{"formula": "monoclinic HfO₂", "case": "C on the O site adjacent to interstitial Cu", "xc": "r²SCAN", "remark": "the host may rearrange around C_O–Cu_i(+4); a level of C_O–Cu_i may be missing", "(4+/0) CTL above the VBM [eV]": 1.69}
{"formula": "La10 O3 Si8", "sg": "P6/mmm", "case": "neutral vacancy on the O sublattice, O-rich", "xc": "r²SCAN", "E_f (unrelaxed) [eV]": 6.38}
{"formula": "P2 Sb1 Se6 Tl1", "sg": "P2₁", "case": "As on the Se site, site 2a at 0.15 0.41 0.52, in the growth that favours it most", "xc": "r²SCAN+rVV10 with HSE06 band edges", "formation energy E_f of the defect with charge -1 for a Fermi level at the top of the valence band [eV]": 1.26}
{"formula": "cubic Y₂O₃", "sg": "Ia-3", "case": "interstitial Pd", "xc": "r²SCAN with HSE06 band edges", "remark": "further charges may be stable", "(+/0) CTL above the VBM [eV]": 2.87, "(+/0) CTL below the CBM [eV]": 2.78, "(0/2-) CTL above the VBM [eV]": 5.18, "(0/2-) CTL below the CBM [eV]": 0.47}